First-principles data

formula	symmetry	system	functional	result
Sr6CaY2O9	No. 162	spin-orbit: if heavy	r2SCAN meta-GGA	phonon-limited resistivity at room temperature along the most conductive direction (r2SCAN, with any spin-orbit correction) 27.89 μΩ-cm; resistivity anisotropy ρ_max/ρ_min (r2SCAN, with any spin-orbit correction) 1.44; ρph(77 K) from Ziman's formula (r2SCAN, with any SOC correction) 2.32 μΩ-cm; phonon-limited TCR at room temperature 0.420 % per K; electron Drude lifetime τD at room temperature from r2SCAN, with spin–orbit correction if any 13.1 fs; r2SCAN plasma energy including any spin-orbit correction 3.46 eV
YAlB4	No. 65	spin-orbit: if heavy	r2SCAN meta-GGA	phonon-limited resistivity at room temperature along the most conductive direction (r2SCAN, with any spin-orbit correction) 6.28 μΩ-cm; resistivity anisotropy ρ_max/ρ_min (r2SCAN, with any spin-orbit correction) 3.21; ρph(77 K) from Ziman's formula (r2SCAN, with any SOC correction) 0.48 μΩ-cm; phonon-limited TCR at room temperature 0.544 % per K; electron Drude lifetime τD at room temperature from r2SCAN, with spin–orbit correction if any 24.4 fs; r2SCAN plasma energy including any spin-orbit correction 4.27 eV
LiCaZn12	No. 226	spin-orbit: if heavy	r2SCAN meta-GGA	phonon-limited resistivity at room temperature along the most conductive direction (r2SCAN, with any spin-orbit correction) 23.41 μΩ-cm; resistivity anisotropy ρ_max/ρ_min (r2SCAN, with any spin-orbit correction) 1.00; ρph(77 K) from Ziman's formula (r2SCAN, with any SOC correction) 4.02 μΩ-cm; relative increase in electron-phonon resistivity with temperature at room temperature in r²SCAN (spin-orbit correction included, if any) 0.358 % per K; electron Drude lifetime τD at room temperature from r2SCAN, with spin–orbit correction if any 16.9 fs; r2SCAN plasma energy including any spin-orbit correction 3.52 eV
NaBaAg	Cmcm	-	r2SCAN meta-GGA	phonon-limited resistivity at room temperature along the most conductive direction (r2SCAN, with any spin-orbit correction) 32.06 μΩ-cm
PdCuAl3	No. 63	spin-orbit: if heavy	r2SCAN meta-GGA	phonon-limited resistivity at room temperature along the most conductive direction (r2SCAN, with any spin-orbit correction) 7.70 μΩ-cm; resistivity anisotropy ρ_max/ρ_min (r2SCAN, with any spin-orbit correction) 1.20; phonon contribution to the electrical resistivity at 77 K (Ziman formula) 1.02 μΩ-cm; relative increase in electron-phonon resistivity with temperature at room temperature in r²SCAN (spin-orbit correction included, if any) 0.384 % per K; electron Drude lifetime τD at room temperature from r2SCAN, with spin–orbit correction if any 18.9 fs; r2SCAN plasma energy including any spin-orbit correction 5.62 eV
TiV2CN2	No. 194	spin-orbit: if heavy	r2SCAN meta-GGA	phonon-limited resistivity at room temperature along the most conductive direction (r2SCAN, with any spin-orbit correction) 26.62 μΩ-cm; resistivity anisotropy ρ_max/ρ_min (r2SCAN, with any spin-orbit correction) 1.23; ρph(77 K) from Ziman's formula (r2SCAN, with any SOC correction) 1.27 μΩ-cm; phonon-limited TCR at room temperature 0.512 % per K; electron Drude lifetime τD at room temperature from r2SCAN, with spin–orbit correction if any 36.8 fs; r2SCAN plasma energy including any spin-orbit correction 2.09 eV
Y3GeSe2	No. 71	spin-orbit: if heavy	r2SCAN meta-GGA	phonon-limited resistivity at room temperature along the most conductive direction (r2SCAN, with any spin-orbit correction) 17.90 μΩ-cm; resistivity anisotropy ρ_max/ρ_min (r2SCAN, with any spin-orbit correction) 1.23; ρph(77 K) from Ziman's formula (r2SCAN, with any SOC correction) 3.00 μΩ-cm; relative increase in electron-phonon resistivity with temperature at room temperature in r²SCAN (spin-orbit correction included, if any) 0.362 % per K; Drude scattering time τ at room temperature 15.0 fs; r2SCAN plasma frequency 4.04 eV
CoNi2Si6	P-3m1	spin-orbit: if heavy	r2SCAN meta-GGA	phonon-limited resistivity at room temperature along the most conductive direction (r2SCAN, with any spin-orbit correction) 6.15 μΩ-cm; resistivity anisotropy ρ_max/ρ_min (r2SCAN, with any spin-orbit correction) 1.16; ρph(77 K) from Ziman's formula (r2SCAN, with any SOC correction) 0.54 μΩ-cm; relative increase in electron-phonon resistivity with temperature at room temperature in r²SCAN (spin-orbit correction included, if any) 0.427 % per K; electron Drude lifetime τD at room temperature from r2SCAN, with spin–orbit correction if any 29.1 fs; r2SCAN plasma energy including any spin-orbit correction 5.11 eV
Zr2TiN	Immm	-	r2SCAN meta-GGA	phonon-limited resistivity at room temperature along the most conductive direction (r2SCAN, with any spin-orbit correction) 21.87 μΩ-cm
Pd2Al	Fm-3m	spin-orbit: if heavy	r2SCAN meta-GGA	phonon-limited resistivity at room temperature along the most conductive direction (r2SCAN, with any spin-orbit correction) 3.47 μΩ-cm; resistivity anisotropy ρ_max/ρ_min (r2SCAN, with any spin-orbit correction) 1.00; ρph(77 K) from Ziman's formula (r2SCAN, with any SOC correction) 0.60 μΩ-cm; relative increase in electron-phonon resistivity with temperature at room temperature in r²SCAN (spin-orbit correction included, if any) 0.362 % per K; electron Drude lifetime τD at room temperature from r2SCAN, with spin–orbit correction if any 29.9 fs; r2SCAN plasma energy including any spin-orbit correction 6.86 eV
MgTi2N3	No. 164	spin-orbit: if heavy	r2SCAN meta-GGA	phonon-limited resistivity at room temperature along the most conductive direction (r2SCAN, with any spin-orbit correction) 52.93 μΩ-cm; resistivity anisotropy ρ_max/ρ_min (r2SCAN, with any spin-orbit correction) 3.91; ρph(77 K) from Ziman's formula (r2SCAN, with any SOC correction) 6.66 μΩ-cm; phonon-limited TCR at room temperature 0.418 % per K; electron Drude lifetime τD at room temperature from r2SCAN, with spin–orbit correction if any 4.3 fs; r2SCAN plasma energy including any spin-orbit correction 4.02 eV
Zr2TiB6	P6/mmm	spin-orbit: if heavy	r2SCAN meta-GGA	phonon-limited resistivity at room temperature along the most conductive direction (r2SCAN, with any spin-orbit correction) 5.64 μΩ-cm; resistivity anisotropy ρ_max/ρ_min (r2SCAN, with any spin-orbit correction) 1.42; ρph(77 K) from Ziman's formula (r2SCAN, with any SOC correction) 0.26 μΩ-cm; relative increase in electron-phonon resistivity with temperature at room temperature in r²SCAN (spin-orbit correction included, if any) 0.528 % per K; electron Drude lifetime τD at room temperature from r2SCAN, with spin–orbit correction if any 46.3 fs; r2SCAN plasma energy including any spin-orbit correction 4.11 eV
TiCo4Be3	Im-3m	spin-orbit: if heavy	r2SCAN meta-GGA	phonon-limited resistivity at room temperature along the most conductive direction (r2SCAN, with any spin-orbit correction) 8.27 μΩ-cm; resistivity anisotropy ρ_max/ρ_min (r2SCAN, with any spin-orbit correction) 1.00; phonon contribution to the electrical resistivity at 77 K (Ziman formula) 0.81 μΩ-cm; relative increase in electron-phonon resistivity with temperature at room temperature in r²SCAN (spin-orbit correction included, if any) 0.406 % per K; electron Drude lifetime τD at room temperature from r2SCAN, with spin–orbit correction if any 30.0 fs; r2SCAN plasma energy including any spin-orbit correction 4.44 eV
Sc3O4	No. 221	spin-orbit: if heavy	r2SCAN meta-GGA	phonon-limited resistivity at room temperature along the most conductive direction (r2SCAN, with any spin-orbit correction) 16.98 μΩ-cm; resistivity anisotropy ρ_max/ρ_min (r2SCAN, with any spin-orbit correction) 1.00; ρph(77 K) from Ziman's formula (r2SCAN, with any SOC correction) 0.61 μΩ-cm; relative increase in electron-phonon resistivity with temperature at room temperature in r²SCAN (spin-orbit correction included, if any) 0.493 % per K; electron Drude lifetime τD at room temperature from r2SCAN, with spin–orbit correction if any 14.4 fs; r2SCAN plasma energy including any spin-orbit correction 4.48 eV
AlB2-type zirconium diboride	No. 191	spin-orbit: if heavy	r2SCAN meta-GGA	phonon-limited resistivity at room temperature along the most conductive direction (r2SCAN, with any spin-orbit correction) 4.84 μΩ-cm; resistivity anisotropy ρ_max/ρ_min (r2SCAN, with any spin-orbit correction) 1.23; phonon contribution to the electrical resistivity at 77 K (Ziman formula) 0.25 μΩ-cm; relative increase in electron-phonon resistivity with temperature at room temperature in r²SCAN (spin-orbit correction included, if any) 0.518 % per K; electron Drude lifetime τD at room temperature from r2SCAN, with spin–orbit correction if any 46.1 fs; r2SCAN plasma energy including any spin-orbit correction 4.54 eV
Y2N	R-3m	spin-orbit: if heavy	r2SCAN meta-GGA	phonon-limited resistivity at room temperature along the most conductive direction (r2SCAN, with any spin-orbit correction) 34.68 μΩ-cm; resistivity anisotropy ρ_max/ρ_min (r2SCAN, with any spin-orbit correction) 3.51; ρph(77 K) from Ziman's formula (r2SCAN, with any SOC correction) 5.23 μΩ-cm; relative increase in electron-phonon resistivity with temperature at room temperature in r²SCAN (spin-orbit correction included, if any) 0.393 % per K; Drude scattering time τ at room temperature 9.1 fs; r2SCAN plasma frequency 3.43 eV
LiCu2Al	No. 225	spin-orbit: if heavy	r2SCAN meta-GGA	phonon-limited resistivity at room temperature along the most conductive direction (r2SCAN, with any spin-orbit correction) 4.25 μΩ-cm; resistivity anisotropy ρ_max/ρ_min (r2SCAN, with any spin-orbit correction) 1.00; ρph(77 K) from Ziman's formula (r2SCAN, with any SOC correction) 0.64 μΩ-cm; relative increase in electron-phonon resistivity with temperature at room temperature in r²SCAN (spin-orbit correction included, if any) 0.378 % per K; electron Drude lifetime τD at room temperature from r2SCAN, with spin–orbit correction if any 15.1 fs; r2SCAN plasma energy including any spin-orbit correction 8.74 eV
Nb3Be2Ga2Si2	No. 71	spin-orbit: if heavy	r2SCAN meta-GGA	phonon-limited resistivity at room temperature along the most conductive direction (r2SCAN, with any spin-orbit correction) 13.09 μΩ-cm; resistivity anisotropy ρ_max/ρ_min (r2SCAN, with any spin-orbit correction) 2.74; ρph(77 K) from Ziman's formula (r2SCAN, with any SOC correction) 2.13 μΩ-cm; relative increase in electron-phonon resistivity with temperature at room temperature in r²SCAN (spin-orbit correction included, if any) 0.411 % per K; electron Drude lifetime τD at room temperature from r2SCAN, with spin–orbit correction if any 21.4 fs; r2SCAN plasma energy including any spin-orbit correction 3.26 eV
LiSc7B8O4	No. 164	spin-orbit: if heavy	r2SCAN meta-GGA	phonon-limited resistivity at room temperature along the most conductive direction (r2SCAN, with any spin-orbit correction) 32.75 μΩ-cm; resistivity anisotropy ρ_max/ρ_min (r2SCAN, with any spin-orbit correction) 12.87; ρph(77 K) from Ziman's formula (r2SCAN, with any SOC correction) 1.60 μΩ-cm; phonon-limited TCR at room temperature 0.505 % per K; electron Drude lifetime τD at room temperature from r2SCAN, with spin–orbit correction if any 14.4 fs; r2SCAN plasma energy including any spin-orbit correction 2.68 eV
Y5GaSe4	No. 87	spin-orbit: if heavy	r2SCAN meta-GGA	phonon-limited resistivity at room temperature along the most conductive direction (r2SCAN, with any spin-orbit correction) 24.25 μΩ-cm; resistivity anisotropy ρ_max/ρ_min (r2SCAN, with any spin-orbit correction) 1.26; ρph(77 K) from Ziman's formula (r2SCAN, with any SOC correction) 4.51 μΩ-cm; relative increase in electron-phonon resistivity with temperature at room temperature in r²SCAN (spin-orbit correction included, if any) 0.358 % per K; electron Drude lifetime τD at room temperature from r2SCAN, with spin–orbit correction if any 12.2 fs; r2SCAN plasma frequency 3.77 eV
MgTi3N4	No. 65	spin-orbit: if heavy	r2SCAN meta-GGA	phonon-limited resistivity at room temperature along the most conductive direction (r2SCAN, with any spin-orbit correction) 29.18 μΩ-cm; resistivity anisotropy ρ_max/ρ_min (r2SCAN, with any spin-orbit correction) 1.01; ρph(77 K) from Ziman's formula (r2SCAN, with any SOC correction) 2.59 μΩ-cm; phonon-limited TCR at room temperature 0.437 % per K; electron Drude lifetime τD at room temperature from r2SCAN, with spin–orbit correction if any 6.4 fs; r2SCAN plasma energy including any spin-orbit correction 5.11 eV
RhSi2	No. 225	spin-orbit: if heavy	r2SCAN meta-GGA	phonon-limited resistivity at room temperature along the most conductive direction (r2SCAN, with any spin-orbit correction) 20.74 μΩ-cm; resistivity anisotropy ρ_max/ρ_min (r2SCAN, with any spin-orbit correction) 1.00; ρph(77 K) from Ziman's formula (r2SCAN, with any SOC correction) 3.44 μΩ-cm; relative increase in electron-phonon resistivity with temperature at room temperature in r²SCAN (spin-orbit correction included, if any) 0.368 % per K; electron Drude lifetime τD at room temperature from r2SCAN, with spin–orbit correction if any 5.1 fs; r2SCAN plasma energy including any spin-orbit correction 6.78 eV
Ni2ZnAl	Fm-3m	spin-orbit: if heavy	r2SCAN meta-GGA	phonon-limited resistivity at room temperature along the most conductive direction (r2SCAN, with any spin-orbit correction) 6.07 μΩ-cm; resistivity anisotropy ρ_max/ρ_min (r2SCAN, with any spin-orbit correction) 1.00; ρph(77 K) from Ziman's formula (r2SCAN, with any SOC correction) 0.99 μΩ-cm; relative increase in electron-phonon resistivity with temperature at room temperature in r²SCAN (spin-orbit correction included, if any) 0.363 % per K; electron Drude lifetime τD at room temperature from r2SCAN, with spin–orbit correction if any 15.6 fs; r2SCAN plasma energy including any spin-orbit correction 7.19 eV
Zr3Be4Se	No. 187	spin-orbit: if heavy	r2SCAN meta-GGA	phonon-limited resistivity at room temperature along the most conductive direction (r2SCAN, with any spin-orbit correction) 27.05 μΩ-cm; resistivity anisotropy ρ_max/ρ_min (r2SCAN, with any spin-orbit correction) 5.26; phonon contribution to the electrical resistivity at 77 K (Ziman formula) 3.74 μΩ-cm; relative increase in electron-phonon resistivity with temperature at room temperature in r²SCAN (spin-orbit correction included, if any) 0.433 % per K; electron Drude lifetime τD at room temperature from r2SCAN, with spin–orbit correction if any 18.1 fs; r2SCAN plasma energy including any spin-orbit correction 2.70 eV